Computed values

formula & space group & system & theory & remark & result \\
\hline
CH3CO(ads) → CH2CO(ads) + H(ads) on Ir(111) at a CO precoverage of 7.8 nm⁻² & - & 1.03 nm² cell & rev-vdW-DF2 & the layer rearranges into a higher form than its reference, and a lower one may exist & stretched C-H bond length in the TS geometry (bond breaking) 1.59 Å; ν_imag of the transition state (magnitude, slab frozen) 730 cm^-1; total net Bader charge of the adsorbed species in the TS geometry -0.33 e; ZPE(TS) − ZPE(reactant state) -0.13 eV \\
amorphous In-Zn-O with In:Zn = 2:1 & - & O atom (bonded to 2 In and 2 Zn; 2.99 Å from the defect) at interstitial H (charge -1; as a hydroxyl; nearest metals In at 2.6 Å, Zn at 2.7 Å, In at 2.7 Å, In at 2.7 Å and Zn at 2.8 Å) & LAK on r2SCAN geometries & such values missed their lab check; a learned potential made the glass; it may ionize in a larger cell; metals trap two of the electrons, and in HSE06 such forms are almost never as stable as charge +1 & ¹⁷O NMR quadrupolar coupling parameter C_Q -1.80 MHz \\
Si on P's site in free-standing monolayer phosphorene & - & - & HSE & such values missed their lab check & E(0/-) - E_VBM 1.03 eV; E_CBM - E(0/-) 0.56 eV; (0/-1) transition level referenced to vacuum -4.43 eV \\
cubic magnesium oxide & Fm-3m & Cd substitutional on Mg, in its lowest form at each charge & r²SCAN & one charge would lose its carrier to a band; not checked against measurements & E(+/0) - E_VBM -0.06 eV; pressure coefficient of the (+1/0) transition level relative to the valence band maximum 2 meV/GPa; pressure coefficient of EC − ε(+1/0) 60 meV/GPa \\
Pt(111)/wz-Al0.67Sc0.33N(0001)/Pt(111) heterostructure under short-circuit conditions & - & 8 cation planes thick, ordered alloy with zigzag chains of the rarer cation, fcc Pt strained to fit the film, abrupt single-domain model, with 1/3 N removed and 1/3 O added for each outermost cation at its top interface, polarized away from the top interface, planes counted from the interface that the polarization points away from & r2SCAN+rVV10 & not checked against measurements & out-of-plane polar cation–anion displacement in cation layer 8 0.56 Å \\
Nb(110) with 0.8×10¹⁴ Br/cm² on its terrace & - & etch step *Nb + *Br → NbBr(g) (the Nb is an adatom, and takes Br from the terrace), 1.23 nm² cell & transition-state theory on rev-vdW-DF2//r2SCAN+rVV10 & not checked against measurements; its electronic state is in doubt; the products lie above the transition state; the saddle may be that of another motion & log10 of the rate constant for crossing the barrier (in s⁻¹) at 25 °C 5.7; log10 of the rate constant for crossing the barrier (in s⁻¹) at 250 °C 8.6; log10 of the rate constant for crossing the barrier (in s⁻¹) at 600 °C 10.1 \\
rearranged, fluorinated (-111) surface of monoclinic HfO2 with fluorine on it, after exchange of 1.5 oxygen atoms per square nanometer for 2 F each & - & reaction O(surface) + F2(g) → 2 F(surface) + 1/2 O2(g), 1.31 nm² cell & r2SCAN+rVV10 & not checked against measurements; a rebuilt layer, which a real surface needn't reach & mean ΔE_rxn from zero up to this coverage -4.46 eV \\
SiH3N(C(CH3)(NCH3))(CH3)_ad → SiH2N(C(CH3)(NCH3))(CH3)_ad + H_ad on NiSi2(111) (Si termination) & - & - & r2SCAN+rVV10//rev-vdW-DF2 & the same calculation in rev-vdW-DF2 missed its lab check; it probably has a faster way to split & ETS − EIS, with the adsorbed reactant as initial state 0.13 eV; ETS relative to the gas-phase reactant -1.08 eV \\
neutral Co atom interacting with a neutral Sr atom in vacuum & - & lowest electronic state found, relative to the separate atoms & scalar-relativistic PBE0 & not checked against measurements & interaction energy ΔE_int at 2 Å 0.606 eV; interaction energy ΔE_int at 2.2 Å 0.227 eV \\
amorphous multicomponent oxide with In, Ga and Zn cations in a mole ratio of 2:1:3 & - & O atom (bonded to 1 In and 3 Zn at 1.96 to 2.12 Å), defect-free, quenched sample 1 & HSE06 on r2SCAN geometries & such values missed their lab check; a learned potential made the glass & ¹⁷O NMR quadrupolar coupling parameter C_Q 1.77 MHz \\
the aqueous reaction CH3C(O)OOH + [Si(OH)3(SiH2BH3)]⁻ → CH3COOH + [Si(OH)3(OSiH2BH3)]⁻ & - & undissociated molecules at 1 mol/L in pure water, no explicit solvent & ωB97M-V/SMD//B3LYP-D4 & checked against only a few measurements & ΔrG(25 °C) -549.6 kJ mol⁻¹; electronic reaction energy -561.9 kJ mol⁻¹ \\
gaseous SiH(NEt2) & - & name: (diethylamido)hydridosilicon & PBE0-D3(BJ)//ωB97X-D3(BJ) & not checked against measurements; more diffuse functions might bind the anion more & adiabatic electron affinity (AEA) 0.20 eV; anion VDE 0.25 eV \\
gas-phase ion-pair process e⁻ + Al(SiH3)Cl → AlCl⁺ + SiH3⁻ + e⁻ & - & - & CCSD(T)//ωB97X-D3(BJ) & not checked against measurements & thermochemical threshold at 0 K 8.85 eV \\
α-quartz germanium dioxide & - & Fe substitutional on Ge, in the growth that favours it most, with chemical potentials relative to the elements of -2.59 eV for Fe and -3.08 eV for Ge & r2SCAN with HSE06 band edges & not checked against measurements & charge-state +2 formation energy (EF at the VB maximum) -0.40 eV; charge-state +1 formation energy (EF at the VB maximum) 0.10 eV; charge-state 0 formation energy (EF at the VB maximum) 1.77 eV; charge-state -1 formation energy (EF at the VB maximum) 4.69 eV; ΔHf (EF = E_VBM + Eg/2) 1.77 eV \\
W(110)/wz-AlN(0001)/W(110) heterostructure under short-circuit conditions & - & 8 cation planes thick, bcc W strained to fit the film, abrupt single-domain model, planes counted from the interface that the polarization points away from & r2SCAN+rVV10 & not checked against measurements & average cation Bader charge in cation layer 7 2.39 e; average cation Bader charge in cation layer 8 2.20 e \\
scission of surface-bound Hf(NH)Cl3 into surface-bound HfCl3 and NH on the Hf/N termination of HfN(100) & - & - & optB88-vdW//rev-vdW-DF2 & the same calculation in rev-vdW-DF2 missed its lab check; only an estimate, as no saddle converged & ETS − EIS, with the adsorbed reactant as initial state 2.43 eV \\